Calculated properties

When a gold-on-silicon substitution (Au_{Si}) in beta-Si3N4 [P6_3/m, hexagonal] (charge +1, spin 1, about C1 symmetry, nucleus: N with 3 Si at 1.76 to 1.77 Å, 2.5 Å from the atom with the most spin) is calculated with DD-PBE0 on HSE06 geometries, the ¹⁴N Fermi contact hyperfine constant is 7.74 MHz, the axial part b of the ¹⁴N hyperfine interaction (A∥ = a_iso + 2b) is 6.30 MHz, the e²Qq/h (¹⁴N) is -0.56 MHz and the ∫(ρ↑ − ρ↓) dV over the atom's Voronoi cell is 0.229 electrons.